Simulation summary

[r²SCAN] Ga2PN [Cm]: K0 = 119 GPa
[GGA-PBEsol] BaRhSbO6 [P312]: elastic constant C44 = 33.02 GPa, maximum local spin moment = 0.913 μB, isotropic Poisson ratio (VRH) = 0.328, isotropic aggregate VP = 5.043 km s⁻¹, polycrystalline transverse sound velocity = 2.552 km s⁻¹, θD from elastic constants = 343.4 K
[HLE17] Mg3GeN3 [R-3]: computed Eg^dir = 3.151 eV
[HSE] CoPt3Si8 [Pm-3m]: computed E_gap = 0.00 eV
[GGA-PBEsol] RbScIn2I6 [R3]: K0 = 13 GPa
[DFT-LDA] SrCO3 [P2_1/m]: me* = 1.33 m_e
[HSE] K2GaYO4 [P2/m]: average nearest-neighbor distance at the 6-coordinate Y site = 2.253 angstrom
[TASK] AgZn2BO4 [I-42m]: computed Eg^dir = 2.537 eV
[PET-OMAD-S (machine-learned potential)] Sr2GaNbO6 [I4/m] (remark: without LO-TO splitting): top zone-centre optical mode = 809 cm-1
[GGA-PBEsol] K2H6PbO6 [R-3] (remark: doubtful: it relaxed to a cell whose proportions differ from the given one's by over 8%): lowest optical-branch frequency at the BZ center (negative for an imaginary mode) = 76.14 cm-1, ⟨ε∞⟩ = 3.228, directionally averaged long-wavelength refractive index = 1.797, extraordinary minus ordinary refractive index = 0.046
[HSE12+SOC] Y6AlGaC2 [Fm-3m]: computed E_gap = 0.00 eV
[G0W0+BSE] AlB2N3 [I-4m2]: binding energy Eb of the lowest-energy direct exciton = 0.301 eV, BSE refractive index at 589 nm = 2.129
[r²SCAN] ZrVC [C2/m], cell parameters taken from ZrTiC: electronic density of states near the Fermi level (within about 0.2 eV) = 0.819 states/eV per atom, directionally averaged bare plasma frequency = 2.649 eV, orientationally averaged ρλ figure of merit = 17.48 10⁻¹⁶ Ω m²
[PET-MAD-S 1.6 (machine-learned potential)] Cd3ZnTe4 [Pmm2]: average volume per atom = 33.4 Å³ per atom
[HSE] Sn2Ge3SeTe4 [Imm2]: formation energy = -0.13 eV atom⁻¹
[CHGNet 0.3.0 (machine-learned potential)] baddeleyite-type HfO2, strained +3.38% in shear between [001] and [010]: strain energy Es = 2.900 meV/atom, σ_shear = 2.280 GPa
[HSE06+BSE] MgGa4O7 [C2/c], at 1.5 GPa: BSE refractive index at 589 nm = 1.894
[r²SCAN] CdZn4Te5 [R3m]: low-frequency dielectric constant = 10.5
[GGA-PBEsol] MgZrIrCo [F-43m] (remark: without LO-TO splitting): top zone-centre optical mode = 316 cm-1
[GGA-PBEsol] ordered Ge2.5Sn0.5N4 [R-3m]: θD from elastic constants = 712.7 K
[r²SCAN] MgHf4InN2 [P-6m2], cell parameters taken from MgTi4InN2: average nearest-neighbor distance ⟨dNN⟩ = 2.349 angstrom, average nearest-neighbor distance at the 3-coordinate Hf site = 2.161 angstrom
[GW (G0W0 from PBE)] Cs2ZnTiTe4 [I-42m]: computed Eg^dir = 2.782 eV
[HSE06+D3] C2BiSbO6 [R3m]: crystal density = 5.557 g/cm3, average nearest-neighbor distance ⟨dNN⟩ = 1.524 angstrom, unit-cell parameter a = 4.992 angstrom, c-axis length = 18.72 angstrom, average nearest-neighbor distance around Bi (CN = 6) = 2.502 angstrom, average nearest-neighbor distance around Sb (CN = 6) = 2.502 angstrom
[DFT-LDA] CuInSiS4 [I-4] (remark: doubtful): directionally averaged hole effective mass (harmonic mean) = 0.518 m_e